DFT results

formula; symmetry; method; result
AlRh4Sc3; P4/nmm; DFT-r2SCAN; "λ⟨ω²⟩ 49 meV²; ω_log (r2SCAN, with any SOC correction) 18.9 meV"
ScGe; Cmcm; DFT-r2SCAN; "λ⟨ω²⟩ 142 meV²; ω_log (r2SCAN, with any SOC correction) 19.9 meV"
NbTe3; Cmcm; Eliashberg theory (on r²SCAN's linear response, with PBEsol's spin-orbit correction); "λ⟨ω²⟩ 99 meV²; ω_log (r2SCAN, with any SOC correction) 11.3 meV"
Cu5HgSn2Te4Se4; P2; DFT-r2SCAN; "λ⟨ω²⟩ 32 meV²; α²F-weighted log-average phonon energy from r2SCAN 9.0 meV"